First-principles data

Ca3GeO5 (P-43m, no. 215), under biaxial strain of -0.5% in the (001) plane
functional: DFT (r2SCAN)
remark: doubtful
direction-averaged hole mass mh (harmonic mean): 2.092 mₑ

NbAg3O4 (I-42m, no. 121)
functional: MS1
direction-averaged hole mass mh (harmonic mean): 1.789 mₑ